DFT results

HISS run on silicon vacancy near the interface of HfO2/SiO2 on the (110) surface of Si, 6.5 Å into the Si from interface 4, the lower (110) face of Si against SiO2, at a site bonded to 4 Si (remark: one site in one model; a nearby site is lower; a lower state of another sort isn't counted; the same calculation in HSE06 missed its lab check) finished: energy of the +1/0 charge transition level above the valence-band maximum of silicon = 0.36 eV, energy of the 0/-1 charge transition level above the valence-band maximum of silicon = 0.91 eV, energy of the -1/-2 charge transition level above the valence-band maximum of silicon = 1.25 eV
HSE06-D3(BJ)//r2SCAN+rVV10 run on AlN(10-10), with one NH2 on each top Al and one H on each top N, reaction N-H* + SiH2(NEt2)2 → N-SiH2(NEt2)* + HNEt2 (first ligand exchange), 0.93 nm² cell (remark: not checked against measurements) finished: ΔE_ads of the pre-reaction complex (negative when bound) = -0.88 eV, reaction energy from separated reactants to separated products = -0.40 eV, energy of reaction ΔE_r at the most favourable site studied (reactants and products both separated) = -0.61 eV, ΔE (separated reactants → adsorbed products, before desorption) = -0.96 eV, energy of desorption of the volatile reaction product = 0.56 eV